First-principles data

We ran MS1 on a Pb dopant on an Ag site (Pb_{Ag}) in VAgSrO₄ (P2₁/m) (1 in every 4 substituted) (remark: doubtful: it includes the strain energy of another functional's geometry) and found that its substitutional energy is -0.29 eV.
We ran rVV10 on a neutral Sb monovacancy (V_{Sb}) (site 1 of 3) in ScSb₃Se₆ (Cm) (supercell size: 30 atoms) (remark: doubtful: the moment doesn't fit the electron count, so bands are partly filled on this k-mesh) and found that its total spin magnetic moment of the cell is 0.533 Bohr magnetons and its maximum local spin moment is 0.047 Bohr magnetons.
We ran HSE06+D3 on PtZrSSe₃ (Pm) and found that its computed minimum direct band gap is 1.199 eV and its orientationally averaged effective hole mass (harmonic average) is 0.562 m_0.
When Ag₃Pt₂Sc₂Hf (Amm2) is calculated with HSE06, the cell volume per atom is 19.1 A^3/atom.